Simulation summary

monoclinic CrHO2 in Pm, uniaxially strained by +2.4% along [001] / PBEsol / max. atomic spin moment m_s: 2.696 Bohr magnetons / ΔE vs. the undeformed cell: 1.861 meV per atom / longitudinal stress in uniaxial tension (+) or compression (−): 3.263 GPa
PtCu4Al2 in R3m, -1.6% uniaxial strain along [0001] / PET-OMAD-S (machine-learned potential) / volume per atom: 13.0 Å^3/atom
Zr2TiN3 in P2/m / PET-MAD-S 1.6 (machine-learned potential) / E_form: -1.93 eV/atom
orthorhombic AlCoMoTi in Pmmm, (010) plane strained biaxially by -3% / EAM (force field) (remark: doubtful: it relaxed to a cell whose proportions differ from the given one's by over 8%) / volume per atom: 15.0 Å^3/atom
TiVSi4 in P2/c / LDA / volume per atom: 12.9 Å^3/atom
tetragonal Ga2Pd2Sr in I4/mmm / MACE-MPA-0 (machine-learned potential) / softest optical mode frequency at q = 0 (negative if unstable): 64.92 1/cm
orthorhombic Ge7Si5Sn2 in Imm2, Imm2 configuration, 29% heteroatomic pairs / GFN1-xTB (tight binding) (remark: doubtful: the gap is so narrow that the bands may be crossed or inverted) / computed minimum direct energy gap: 0.037 eV
monoclinic Nb2O8TiW in Cm / r2SCAN / length of lattice vector a: 12.74 Å / lattice constant b: 3.889 Å / c lattice constant: 6.695 Å / crystallographic density D_x: 5.822 g/cm^3 / mean nearest-neighbour (NN) spacing: 1.908 Å / angle β between the conventional lattice vectors a and c: 110.3 °